Mn3Co4Ge (P4/mmm) | DFT (r2SCAN) | density 8.55 g/cm³ | energy above competing phases 36 meV/atom | cohesive energy 4.25 eV/atom | states at Fermi level 0.51 per eV per atom
Ni2FeF7 (nickel iron fluoride) (P21/c) | r2SCAN+U | largest atomic moment 4.07 μB | magnetisation 0.00 T | lead of parallel spins over the best other order -55 meV per magnetic atom
WGaSi (tungsten gallium silicide) (Cmce) | DFT (r2SCAN) | calculated band gap 0.00 eV
LiCdBi intermetallic (Pnma), (100) surface | r2SCAN+D4 | surface energy 0.28 J/m²
RuIrO3 (P21/m) | DFT (r2SCAN) | formation energy -0.66 eV per atom
SnNb2O7 (tin niobium oxide) (Cc) | r2SCAN+rVV10 | density 5.77 g/cm³ | energy above competing phases 107 meV/atom | cohesive energy 6.23 eV/atom
AsP3Y5 (Cm) | DFT (r2SCAN) | volume 25.3 Å³ per atom
TaReC (tantalum rhenium carbide) (P4/nmm) | DFT (r2SCAN) | formation energy -0.50 eV per atom
Co10H13Si2Y8 (P-4m2) | a learned potential, on a structure that the potential relaxed and DFT didn't | volume by a learned potential, on a structure that it relaxed and DFT didn't 12.18 Å³ per atom | formation energy by a learned potential, on a structure that it relaxed and DFT didn't -0.538 eV per atom | energy above rivals by a learned potential, on a structure that it relaxed and DFT didn't 65 meV per atom
ordered BeGa0.5Al2.5SiN5 (P21) | G0W0 with spin-orbit coupling | calculated band gap 6.66 eV
ZnMn3Te4 (zinc manganese telluride) (P-3m1) | r2SCAN+rVV10 | largest atomic moment 4.24 μB | magnetisation 0.00 T | lead of parallel spins over the best other order -264 meV per magnetic atom
SrCuScF6 (strontium copper scandium fluoride) (C2/m) | DFT (r2SCAN) | calculated band gap 2.33 eV
NbFeNiAs (niobium iron nickel arsenide) (Cmcm) | r2SCAN+rVV10 (remark: the magnetic order is undecided) | magnetic moment 0.00 μB per atom
B2Be4O24Si5Zn7 (P1) | hybrid DFT (HSE06) | volume 10.4 Å³ per atom
La4Rh3Se (lanthanum rhodium selenide) (R-3m) | DFT (r2SCAN) | magnetic moment 0.00 μB per atom
CaRu2Si (calcium ruthenium silicide) (Pmma) | DFT (r2SCAN) (remark: the magnetic order is undecided) | magnetic moment 0.44 μB per atom
Mn2InTiTe5 (manganese indium titanium telluride) (Pm) | r2SCAN+rVV10 | largest atomic moment 4.37 μB | magnetisation 0.00 T | size of the spin polarisation at Fermi level 0.00 % | lead of parallel spins over the best other order -19 meV per magnetic atom
NiAu4S3 (nickel gold sulfide) (P63/mmc) | r2SCAN+rVV10 | formation energy 0.02 eV per atom
zirconium(IV) fluoride (ZrF4) (I41/amd) | r2SCAN+rVV10 | formation energy -4.04 eV per atom; vs observed: ZrF4 (monoclinic, C2/c): formation enthalpy = -1911.3 kJ/mol, or -3.9619 eV/atom (298 K)
ordered Hg0.5Cd0.5Se (I-42d), (110) surface | r2SCAN+rVV10 | ionization energy 5.73 eV
TiMo4Fe3 intermetallic (R-3m), double counting: fixed, kelvin: 600 | PBEsol+DMFT at 600 K with a fixed double counting, paramagnetic | paramagnet's gap by DMFT 0.0 eV | mass enhancement by DMFT 2.90 | electronic heat capacity coefficient γ by DMFT, per formula unit 110.7 mJ/(mol K²) | paramagnet's largest lasting local moment along one axis by DMFT 1.20 μB | largest instantaneous local moment along one axis by DMFT 2.05 μB
Mn6MoO12 (manganese molybdenum oxide) (R-3) | hybrid DFT (HSE06) | calculated band gap 2.14 eV
Ca6MnBi3N2 (calcium manganese bismuth nitride) (I4/mmm) | r2SCAN+rVV10 | bulk modulus 55 GPa
HfFeP (hafnium iron phosphide) (P-62m), double counting: fixed, bands: r2scan, kelvin: 600 | r2SCAN+DMFT at 600 K with a fixed double counting | magnetic ions' share of the states at the poorer edge of the gap by DMFT, taken as 0 if there is no gap or a wide band sets it 0.00 %
ordered CaTe0.25Se0.75 (R-3m), (01-18) surface | r2SCAN+rVV10 | ionization energy 4.55 eV
CrCoAl2 intermetallic (P4/mmm) | DFT (PBEsol) | volume 12.4 Å³ per atom
hexagonal GaMn3 | DFT (r2SCAN) | magnetisation with spins free to turn 0.00 T | lead of the lowest order, collinear or not, over parallel spins 171 meV per magnetic atom
Ba2CaMnSe4 (barium calcium manganese selenide) (P4/mmm) | DFT (r2SCAN) | magnetic moment 0.00 μB per atom
CrRu3 intermetallic (P63/mmc) | DFT (r2SCAN) | magnetic moment 0.20 μB per atom
FeO8P2Te (P-1) | r2SCAN+U | shear modulus 17 GPa | Young's modulus 39 GPa
HfN4Si2 (R-3) | r2SCAN+rVV10 | volume 11.9 Å³ per atom
Fe2AlSb (iron aluminum antimonide) (P4mm) | r2SCAN+rVV10 | formation energy -0.01 eV per atom